r²SCAN ΔSCF on r²SCAN+rVV10 geometries gives a surface Co atom (bonded to 9 Co, and to C and O of the adsorbate; 0.1 Å above the adsorbate-free surface's top heavy atom) beside the adsorbed product of the step OMe* → H2C=O* + H* (earlier: OMe is adsorbed alone) on Co(0001) (clean surface) (adsorption density 1.19 nm⁻²) (remark: its calibration, in a metal, may not carry over; the product may have lower forms; about the mean of a spin-split line) a Co 2p3/2 BE (vs. EF, one-point calibration to experiment) of 778.42 eV.